Computed values

When an O atom (neighbours Ga at 1.82 Å (which has 4 O), Ga at 1.85 Å (4 O), Zn at 1.90 Å (3 O); 2.76 Å from the defect) at an O vacancy holding two H (charge +1; as H2; the missing O was bonded to 1 In and 2 Ga; nearest metals Ga at 2.1 Å, In at 2.5 Å, Ga at 2.6 Å, Ga at 2.9 Å and Ga at 3.4 Å) in non-crystalline In–Ga–Zn oxide with [In]:[Ga]:[Zn] = 1:4:1 is calculated with r2SCAN meta-GGA (remark: not checked against measurements; a learned potential made the glass; this form is never the stable one in HSE06), the ¹⁷O Fermi contact term is -30.1 MHz, the ¹⁷O HFC tensor principal value of least magnitude is -20.7 MHz, the ¹⁷O HFC tensor principal value of intermediate magnitude is -20.9 MHz and the principal value of A(¹⁷O) with the largest magnitude is -48.7 MHz.
When the 180° polarization domain wall on (11-20) in wurtzite-structure Al0.417In0.583N (the armchair inversion boundary, one random arrangement of 240 sites) is calculated with r²SCAN+rVV10, the single-domain lattice parameter a is 3.346 Å and the monodomain lattice parameter c is 5.415 Å.